DFT results

Within PBE+D3(BJ), In₄Se₃S (#156) is found to have a direction-averaged hole mass mh (harmonic mean) of 0.153 m0, a G_Hill of 14.42 GPa, a Hill-averaged Young's modulus of 36.82 GPa, an elastic constant C11 of 64.39 GPa and an elastic constant C12 of 21.55 GPa.